Calculated properties

Crystal	Symmetry	Method	Remark	Compression modulus [GPa]
orthorhombic ordered SrSe0.25Te0.75	No. 65	AM05	-	37
tetragonal RhCs2F4Cl2	No. 139	PBEsol	-	11
tetragonal Sn4PbSeTe4	No. 139	SevenNet-0 (machine-learned potential)	-	37
monoclinic Li2MgSiSeS3	No. 8	PBEsol	-	44
PbBiO2F	P21/m	PBEsol	-	54
Hf2Ti4In2C	I4/mmm	PET-OMAD-S (machine-learned potential)	doubtful: it relaxed to a cell whose proportions differ from the given one's by over 8%	120
Hg3SSe2	Cmc21	SOGGA	-	56
cubic RhNi3Mo4Ti8	No. 221	PET-OMat-S (machine-learned potential)	-	170